{"compound": "rhombohedral Pd4Yb3", "space_group": "R-3, rhombohedral", "system": "neutral point defect v_Pd (site 1 of 3), 28-atom cell", "method": "r2SCAN", "remark": "doubtful", "average DOS within approximately ±0.4 eV of the Fermi level [states/eV per atom]": 7.221}